Calculated properties

Calculations on tetragonal V3Fe in P4/mmm with r²SCAN yield a nearest neighbours (V–Fe) of 2.53 Å and a nearest neighbours (V–V) of 2.56 Å.
Calculations on orthorhombic Pd14PtZn in Amm2 with r²SCAN yield a nearest neighbours (Pd–Pd) of 2.73 Å, a nearest neighbours (Pd–Zn) of 2.73 Å and a nearest neighbours (Pd–Pt) of 2.74 Å.
With r2SCAN+U, we obtain for K2SrMnF6 in P21/c a nearest neighbours (Mn–F) of 2.12 Å, a nearest neighbours (Sr–F) of 2.39 Å and a nearest neighbours (K–F) of 2.64 Å.
Calculations on hexagonal Y3Mg4 in P6_3/m with r²SCAN yield a nearest neighbours (Y–Mg) of 3.27 Å.
Calculations on RbK5I6 in C2/m with r2SCAN+rVV10 yield a nearest neighbours (K–I) of 3.46 Å and a nearest neighbours (Rb–I) of 3.59 Å.
With r²SCAN, we obtain for orthorhombic LiAgMgF4 in Imma a nearest neighbours (Li–F) of 1.98 Å, a nearest neighbours (Mg–F) of 1.98 Å and a nearest neighbours (Ag–F) of 2.25 Å.
Calculations on HgPtBr5 in C2/c with r2SCAN+rVV10 yield a nearest neighbours (Pt–Br) of 2.45 Å and a nearest neighbours (Hg–Br) of 2.70 Å.
Calculations on cubic CaLaAgIn in F-43m with r²SCAN yield a nearest neighbours (Ca–Ag) of 3.32 Å, a nearest neighbours (La–Ag) of 3.32 Å and a nearest neighbours (La–In) of 3.32 Å.
With r²SCAN, we obtain for cubic Ti6Pt7Ga16 in Fm-3m a nearest neighbours (Pt–Ga) of 2.51 Å and a nearest neighbours (Ti–Ga) of 2.67 Å.
Calculations on Ba2Zn5Ge3 in Ibam with r²SCAN yield a nearest neighbours (Zn–Ge) of 2.58 Å and a nearest neighbours (Ba–Zn) of 3.41 Å.
With r²SCAN, we obtain for RhPSe in Pca21 a nearest neighbours (P–Se) of 2.31 Å and a nearest neighbours (Rh–P) of 2.34 Å.
With r²SCAN, we obtain for Ca3IrAl3Ge2 in P-62m a nearest neighbours (Ir–Al) of 2.68 Å, a nearest neighbours (Al–Ge) of 2.76 Å and a nearest neighbours (Ca–Ir) of 2.93 Å.
Calculations on tetragonal Ti2MoSi in P4/mmm with r²SCAN yield a nearest neighbours (Ti–Mo) of 2.70 Å and a nearest neighbours (Ti–Si) of 2.70 Å.
With r²SCAN, we obtain for EuZrSi3O9 in P-6c2 a nearest neighbours (Si–O) of 1.61 Å, a nearest neighbours (Zr–O) of 2.10 Å and a nearest neighbours (Eu–O) of 2.63 Å.
With r²SCAN, we obtain for orthorhombic Pr6N3S4Br in Pnma a nearest neighbours (Pr–N) of 2.22 Å, a nearest neighbours (Pr–S) of 2.81 Å and a nearest neighbours (Pr–Br) of 3.15 Å.
With r2SCAN+rVV10, we obtain for orthorhombic TiAt2Br in Amm2 a nearest neighbours (Ti–Br) of 2.54 Å and a nearest neighbours (Ti–At) of 2.82 Å.
Calculations on monoclinic Sc8Ga2Bi in C2/m with r²SCAN yield a nearest neighbours (Sc–Ga) of 2.81 Å and a nearest neighbours (Sc–Bi) of 3.12 Å.
With r2SCAN+rVV10, we obtain for tetragonal Cs2TlVSe4 in I-42m a nearest neighbours (V–Se) of 2.29 Å, a nearest neighbours (Tl–Se) of 3.05 Å and a nearest neighbours (Cs–Se) of 3.51 Å.
Calculations on tetragonal LaHfZrIr2 in I-4m2 with r²SCAN yield a nearest neighbours (Ir–Ir) of 2.63 Å, a nearest neighbours (Hf–Ir) of 2.68 Å, a nearest neighbours (Zr–Ir) of 2.68 Å and a nearest neighbours (La–Ir) of 3.47 Å.
With r²SCAN, we obtain for V3CrRu4 in Pmmm a nearest neighbours (V–Ru) of 2.53 Å and a nearest neighbours (Cr–Ru) of 2.60 Å.
With r²SCAN, we obtain for Hf3Ti2Ir3 in P63/mcm a nearest neighbours (Ti–Ti) of 2.62 Å, a nearest neighbours (Ti–Ir) of 2.72 Å and a nearest neighbours (Hf–Ir) of 2.76 Å.
With r2SCAN+rVV10, we obtain for triclinic C13H17NO3 in P-1 a nearest neighbours (H–O) of 1.01 Å, a nearest neighbours (H–N) of 1.02 Å, a nearest neighbours (C–H) of 1.09 Å, a nearest neighbours (C–O) of 1.23 Å and a nearest neighbours (C–C) of 1.39 Å.
Calculations on hexagonal Zn3Ga2Al in P6_3/mmc with r²SCAN yield a nearest neighbours (Al–Al) of 2.80 Å, a nearest neighbours (Ga–Ga) of 2.80 Å and a nearest neighbours (Zn–Zn) of 2.80 Å.
With r²SCAN, we obtain for SrNiOsP2 in I-4m2 a nearest neighbours (Ni–P) of 2.30 Å, a nearest neighbours (Os–P) of 2.30 Å and a nearest neighbours (Sr–P) of 3.22 Å.